Zr₃Te (I4̄) by DFT (r2SCAN) -> rms displacement along one axis at 0 K (Zr) 0.038 Å, rms displacement along one axis at 0 K (Te) 0.035 Å
LiNbO3-type PbZnO₃ by DFT (r2SCAN) -> rms displacement along one axis at 0 K (Pb) 0.028 Å, rms displacement along one axis at 0 K (Zn) 0.043 Å, rms displacement along one axis at 0 K (O) 0.057 Å
CaSnS2F (P4/nmm) by r2SCAN+rVV10 -> rms displacement along one axis at 0 K (Ca) 0.049 Å, rms displacement along one axis at 0 K (Sn) 0.039 Å, rms displacement along one axis at 0 K (S) 0.056 Å, rms displacement along one axis at 0 K (F) 0.059 Å
Sc₃MoO₆ (R3̄) by r2SCAN+U -> rms displacement along one axis at 0 K (Sc) 0.040 Å, rms displacement along one axis at 0 K (Mo) 0.031 Å, rms displacement along one axis at 0 K (O) 0.054 Å
Cu₂BeSiTe₄ (I4̄2m) by r2SCAN+rVV10 -> rms displacement along one axis at 0 K (Cu) 0.050 Å, rms displacement along one axis at 0 K (Be) 0.073 Å, rms displacement along one axis at 0 K (Si) 0.050 Å, rms displacement along one axis at 0 K (Te) 0.038 Å
Pd₃TlH (Pm3̄m) by DFT (r2SCAN) -> rms displacement along one axis at 0 K (Pd) 0.039 Å, rms displacement along one axis at 0 K (Tl) 0.032 Å, rms displacement along one axis at 0 K (H) 0.202 Å
YCu₂InO₄ (P3̄m1) by DFT (r2SCAN) -> rms displacement along one axis at 0 K (Y) 0.038 Å, rms displacement along one axis at 0 K (Cu) 0.050 Å, rms displacement along one axis at 0 K (In) 0.035 Å, rms displacement along one axis at 0 K (O) 0.054 Å
Zr₂Te (Pnma) by DFT (r2SCAN) -> rms displacement along one axis at 0 K (Zr) 0.037 Å, rms displacement along one axis at 0 K (Te) 0.033 Å
thallium(I) perchlorate (Pnma) by DFT (r2SCAN) -> rms displacement along one axis at 0 K (Tl) 0.049 Å, rms displacement along one axis at 0 K (Cl) 0.056 Å, rms displacement along one axis at 0 K (O) 0.084 Å
CeTi₂O₆ (C2/c) by DFT (r2SCAN) -> rms displacement along one axis at 0 K (Ce) 0.034 Å, rms displacement along one axis at 0 K (Ti) 0.041 Å, rms displacement along one axis at 0 K (O) 0.057 Å
AuRhF₆ (R3̄) by DFT (r2SCAN) -> rms displacement along one axis at 0 K (Au) 0.032 Å, rms displacement along one axis at 0 K (Rh) 0.034 Å, rms displacement along one axis at 0 K (F) 0.064 Å
Ca₂NiTeO₆ (P2₁/c) by r2SCAN+U -> rms displacement along one axis at 0 K (Ca) 0.047 Å, rms displacement along one axis at 0 K (Ni) 0.039 Å, rms displacement along one axis at 0 K (Te) 0.028 Å, rms displacement along one axis at 0 K (O) 0.056 Å
Mn₃Ni₅ (Cmmm) by DFT (r2SCAN) -> rms displacement along one axis at 0 K (Mn) 0.040 Å, rms displacement along one axis at 0 K (Ni) 0.039 Å
CaSi2B2O8 (Pnma) by DFT (r2SCAN) -> rms displacement along one axis at 0 K (Ca) 0.049 Å, rms displacement along one axis at 0 K (Si) 0.039 Å, rms displacement along one axis at 0 K (B) 0.050 Å, rms displacement along one axis at 0 K (O) 0.054 Å
CaBiSbO₆ (P3̄1c) by DFT (r2SCAN) -> rms displacement along one axis at 0 K (Ca) 0.049 Å, rms displacement along one axis at 0 K (Bi) 0.028 Å, rms displacement along one axis at 0 K (Sb) 0.031 Å, rms displacement along one axis at 0 K (O) 0.056 Å
Ca2NiCoSi4O12 (C2) by r2SCAN+U -> rms displacement along one axis at 0 K (Ca) 0.049 Å, rms displacement along one axis at 0 K (Ni) 0.039 Å, rms displacement along one axis at 0 K (Co) 0.040 Å, rms displacement along one axis at 0 K (Si) 0.040 Å, rms displacement along one axis at 0 K (O) 0.055 Å
chromium diantimonide (Pnnm) by DFT (r2SCAN) -> rms displacement along one axis at 0 K (Cr) 0.043 Å, rms displacement along one axis at 0 K (Sb) 0.037 Å
weberite-type Na₂NiInF₇ (Pnma) by r2SCAN+U -> rms displacement along one axis at 0 K (Na) 0.071 Å, rms displacement along one axis at 0 K (Ni) 0.040 Å, rms displacement along one axis at 0 K (In) 0.035 Å, rms displacement along one axis at 0 K (F) 0.065 Å
cesium hexafluorocobaltate(IV) (Fm3̄m) by r2SCAN+U -> rms displacement along one axis at 0 K (Cs) 0.048 Å, rms displacement along one axis at 0 K (Co) 0.045 Å, rms displacement along one axis at 0 K (F) 0.071 Å
FePS (P2₁/c) by DFT (r2SCAN) -> rms displacement along one axis at 0 K (Fe) 0.033 Å, rms displacement along one axis at 0 K (P) 0.042 Å, rms displacement along one axis at 0 K (S) 0.040 Å
K₂Cu(CO₃)₂ (Fdd2) by DFT (r2SCAN) -> rms displacement along one axis at 0 K (K) 0.062 Å, rms displacement along one axis at 0 K (Cu) 0.045 Å, rms displacement along one axis at 0 K (C) 0.058 Å, rms displacement along one axis at 0 K (O) 0.070 Å
ordered Ba₀.₅Sr₀.₅ZnOTe (P3m1) by DFT (r2SCAN) -> rms displacement along one axis at 0 K (Ba) 0.039 Å, rms displacement along one axis at 0 K (Sr) 0.044 Å, rms displacement along one axis at 0 K (Zn) 0.048 Å, rms displacement along one axis at 0 K (O) 0.062 Å, rms displacement along one axis at 0 K (Te) 0.039 Å
thallium gallium diselenide (I4/mcm) by r2SCAN+rVV10 -> rms displacement along one axis at 0 K (Tl) 0.052 Å, rms displacement along one axis at 0 K (Ga) 0.046 Å, rms displacement along one axis at 0 K (Se) 0.046 Å
NaNbS₆ (Cc) by DFT (r2SCAN) -> rms displacement along one axis at 0 K (Na) 0.086 Å, rms displacement along one axis at 0 K (Nb) 0.038 Å, rms displacement along one axis at 0 K (S) 0.056 Å
Sr₂ScGaO₅ (Ima2) by DFT (r2SCAN) -> rms displacement along one axis at 0 K (Sr) 0.041 Å, rms displacement along one axis at 0 K (Sc) 0.040 Å, rms displacement along one axis at 0 K (Ga) 0.037 Å, rms displacement along one axis at 0 K (O) 0.060 Å
Sm2OS2 (P21/c) by DFT (r2SCAN) -> rms displacement along one axis at 0 K (Sm) 0.033 Å, rms displacement along one axis at 0 K (O) 0.054 Å, rms displacement along one axis at 0 K (S) 0.051 Å
LiAlB₂O₅ (C2/c) by DFT (r2SCAN) -> rms displacement along one axis at 0 K (Li) 0.089 Å, rms displacement along one axis at 0 K (Al) 0.047 Å, rms displacement along one axis at 0 K (B) 0.056 Å, rms displacement along one axis at 0 K (O) 0.062 Å
La₃MoO₇ (P2₁2₁2₁) by r2SCAN+U -> rms displacement along one axis at 0 K (La) 0.033 Å, rms displacement along one axis at 0 K (Mo) 0.032 Å, rms displacement along one axis at 0 K (O) 0.060 Å
Na2MgSiO4 (Pna21) by DFT (r2SCAN) -> rms displacement along one axis at 0 K (Na) 0.067 Å, rms displacement along one axis at 0 K (Mg) 0.050 Å, rms displacement along one axis at 0 K (Si) 0.043 Å, rms displacement along one axis at 0 K (O) 0.060 Å
BiSnSbO6 (P-31c) by DFT (r2SCAN) -> rms displacement along one axis at 0 K (Bi) 0.032 Å, rms displacement along one axis at 0 K (Sn) 0.031 Å, rms displacement along one axis at 0 K (Sb) 0.030 Å, rms displacement along one axis at 0 K (O) 0.056 Å
K2MgSn2S6 (C2/m) by r2SCAN+rVV10 -> rms displacement along one axis at 0 K (K) 0.064 Å, rms displacement along one axis at 0 K (Mg) 0.060 Å, rms displacement along one axis at 0 K (Sn) 0.038 Å, rms displacement along one axis at 0 K (S) 0.052 Å
niningerite (magnesium sulfide) by DFT (r2SCAN) -> rms displacement along one axis at 0 K (Mg) 0.059 Å, rms displacement along one axis at 0 K (S) 0.050 Å